DFT results

r2SCAN+rVV10 predicts that a cubic ZrIr3(111)/trigonal GeO2(10-10) stack (remark: this method failed a lab check: work of separation) has an ideal work of separation (W_sep) of 2.73 J/m2.

r2SCAN+rVV10 gives an orthorhombic W2C(010)/orthorhombic YAlO3(110) stack (remark: this method failed a lab check: work of separation) an ideal work of separation (W_sep) of 2.30 J/m2.

r2SCAN+rVV10 predicts that a cubic SrMg(110)/trigonal GeO2(10-11) stack (remark: this method failed a lab check: work of separation) has an ideal work of separation (W_sep) of 2.62 J/m2.

r2SCAN+rVV10 gives the interface between Pt(111) and LiTaO3(11−20) (remark: this method failed a lab check: a work of adhesion's change between two substrates) a separation work of 1.23 J/m2, a work of adhesion (lesser of the work of separation and twice the metal surface energy) of 1.23 J/m2 and a wetting angle of 115 deg.

r2SCAN+rVV10 gives P3221 SiO2(10-10) on Imm2 SrSi6N8(010) an ideal work of separation (W_sep) of 1.96 J/m2 and an interfacial dipole energy of 0.57 eV.

r2SCAN+rVV10 gives a cubic Cu3TaSe4(110)/stannite Cu2CdSnTe4(101) stack an ideal work of separation (W_sep) of 0.63 J/m2 and an interfacial dipole energy of 1.52 eV.

r2SCAN+rVV10 gives W(110) on LaScO3(010) (orthorhombic perovskite structure) (remark: this method failed a lab check: a work of adhesion's change between two substrates) a separation work of 1.46 J/m2, a work of adhesion (lesser of the work of separation and twice the metal surface energy) of 1.46 J/m2 and a wetting angle of 129 deg.

r2SCAN+rVV10 predicts that a C49 ZrSi2(010)/PbFCl-type LaSF(001) stack (remark: this method failed a lab check: work of separation) has an ideal work of separation (W_sep) of 1.32 J/m2.

r2SCAN+rVV10 predicts that the interface between Li(110) and ZrC(110) has a separation work of 2.03 J/m2, a work of adhesion (lesser of the work of separation and twice the metal surface energy) of 1.10 J/m2 and a wetting angle of 0 deg.

r2SCAN+rVV10 predicts that a cubic ZnSe(110)/hexagonal SrTa4O11(11-20) stack has an ideal work of separation (W_sep) of 0.50 J/m2 and an interfacial dipole energy of 0.57 eV.

r2SCAN+rVV10 gives the interface between Cr(110) and LiAlO2(100) (remark: this method failed a lab check: a work of adhesion's change between two substrates) a separation work of 1.21 J/m2, a work of adhesion (lesser of the work of separation and twice the metal surface energy) of 1.21 J/m2 and a wetting angle of 128 deg.

r2SCAN+rVV10 gives I41md NbP(001) on P63/mmc BaAgSb(10-10) (remark: this method failed a lab check: work of separation) an ideal work of separation (W_sep) of 1.06 J/m2.

r2SCAN+rVV10 gives a tetragonal NbP(001)/trigonal Nd2O2Se(0001) stack (remark: this method failed a lab check: work of separation) an ideal work of separation (W_sep) of 0.90 J/m2.

r2SCAN+rVV10 predicts that Fm-3m TbTe(100) on P21212 Pd7Se4(010) has an ideal work of separation (W_sep) of 2.24 J/m2 and a Φ(TbTe) − Φ(Pd7Se4) of -1.69 eV.

r2SCAN+rVV10 gives Fm-3m ZrN(100) on Ia-3 In2O3(100) (remark: this method failed a lab check: work of separation) an ideal work of separation (W_sep) of 2.13 J/m2.

r2SCAN+rVV10 predicts that an antifluorite Rh2P(100)/tetragonal NbAs(001) stack (remark: the work of separation and contact potential missed their lab checks) has an ideal work of separation (W_sep) of 3.12 J/m2 and a Φ(Rh2P) − Φ(NbAs) of 0.29 eV.

r2SCAN+rVV10 predicts that P42/n Hf3Ge(100) on Cmc21 SrBi2Ta2O9(100) (remark: this method failed a lab check: work of separation) has an ideal work of separation (W_sep) of 5.00 J/m2.

r2SCAN+rVV10 predicts that a cubic C(110)/hexagonal AlN(11-20) stack has an ideal work of separation (W_sep) of 2.03 J/m2 and an interfacial dipole energy of 1.94 eV.

r2SCAN+rVV10 predicts that a marcasite-type CuSe2(101)/TaN(11-20) (P-62m) stack has an ideal work of separation (W_sep) of 0.49 J/m2, a shortest nearest-neighbor distance across the interface of 2.93 Å and a Φ(CuSe2) − Φ(TaN) of 0.19 eV.

r2SCAN+rVV10 gives I-42d SiO2(110) on C2/c LaNbO4(110) an ideal work of separation (W_sep) of 0.68 J/m2 and an interfacial dipole energy of 2.85 eV.

r2SCAN+rVV10 predicts that a rhombohedral Sb(0001)/cubic Sc4C3(110) stack (remark: this method failed a lab check: work of separation) has an ideal work of separation (W_sep) of 1.34 J/m2.

r2SCAN+rVV10 gives a fcc Al(111)/orthorhombic Si2N2O(100) stack (remark: this method failed a lab check: work of separation) an ideal work of separation (W_sep) of 2.21 J/m2.

r2SCAN+rVV10 gives a rutile RuO2(100)/hexagonal MnBi(10-10) stack an ideal work of separation (W_sep) of 1.68 J/m2.

r2SCAN+rVV10 predicts that a tetragonal NbAs(001)/cubic RuSi(100) stack (remark: this method failed a lab check: work of separation) has an ideal work of separation (W_sep) of 3.00 J/m2.

r2SCAN+rVV10 predicts that Pm-3m MgAg(110) on C2/c SrAl4O7(001) (remark: this method failed a lab check: work of separation) has an ideal work of separation (W_sep) of 1.14 J/m2.